formula & system & theory & remark & result \\
\hline
bilayer of GaSe-type GaInS2 (S-Ga-In-S from the bottom) on SnS2 in AbC CbbC stacking & sites lettered from the bottom, anions in capitals, strained to a common lattice & LDA & not checked against measurements & energy relative to AbC AccA stacking 67.51 meV per unit cell; vertical separation between the closest atomic planes of neighboring layers 3.654 Å; Δφ (electrostatic potential in vacuum, above minus below) -364.6 mV \\
bilayer of GaSe-type GaInS2 (S-In-Ga-S from the bottom) on ZrS2 in AbC CbbC stacking & sites lettered from the bottom, anions in capitals, strained to a common lattice & rev-vdW-DF2 & not checked against measurements & energy relative to AbC AccA stacking 69.49 meV per unit cell; vertical separation between the closest atomic planes of neighboring layers 3.522 Å; Δφ (electrostatic potential in vacuum, above minus below) 469.5 mV \\
bilayer of GaSe-type GaInS2 (S-In-Ga-S from the bottom) on SnSe2 with its upper layer shifted 7/12 of the cell's long diagonal from AbC CbbC stacking & sites lettered from the bottom, anions in capitals, strained to a common lattice, AbC AccA is at 1/3 & r2SCAN+rVV10 & not checked against measurements & energy relative to AbC AccA stacking 12.94 meV per unit cell; vertical separation between the closest atomic planes of neighboring layers 3.218 Å; Δφ (electrostatic potential in vacuum, above minus below) 316.3 mV \\
bilayer of GaSe-type Ga2SSe (S-Ga-Ga-Se from the bottom) on SnS2 midway between AbC AccA and AbC BaaB stacking & sites lettered from the bottom, anions in capitals, strained to a common lattice & rev-vdW-DF2 & not checked against measurements; sensitive to the choice of valence shells & energy relative to AbC AccA stacking 16.22 meV per unit cell; vertical separation between the closest atomic planes of neighboring layers 3.164 Å \\
antiparallel bilayer of GaSe-type AlS on HfS2 midway between AbC AccA and AbC BaaB stacking & sites lettered from the bottom, anions in capitals, strained to a common lattice & HSE06-D3(BJ) on r2SCAN+rVV10 geometries & not checked against measurements; sensitive to the layer spacing, which this method didn't relax & energy relative to AbC AccA stacking 22.49 meV per unit cell \\